Computed values

With PET-OMat-S+D3(BJ) (machine-learned potential), we obtain for Cd3PbS4 (Pm, no. 6) (ε_biax = +1.5% in the (001) plane) a cell volume per atom of 27 Å3/atom.
Calculations on Hg2ZrSb (I-4m2, no. 119) (ε_biax = -2.4% in the (001) plane) with LDA yield a cell volume per atom of 21 Å3/atom.
With PET-OMat-S (machine-learned potential), we obtain for Ge2Si2C (Imm2, no. 44) (ε_biax = -3.6% in the (100) plane) a cell volume per atom of 17 Å3/atom.
Calculations on Mn2Tl14O9 (P3, no. 143) with PBE+U yield a cell volume per atom of 26 Å3/atom.
Calculations on SnAuCu (I4/mmm, no. 139) (ε_biax = +2% in the (001) plane) with LDA yield a cell volume per atom of 18 Å3/atom.
With SevenNet-0 (machine-learned potential), we obtain for VLaS4 (I41/a, no. 88) a cell volume per atom of 24 Å3/atom.
With rVV10, we obtain for PbH3BrClF (Pnma) a cell volume per atom of 20 Å3/atom.
With GGA-PBEsol, we obtain for PdSn6Se2 (P-62m, no. 189) a cell volume per atom of 24 Å3/atom.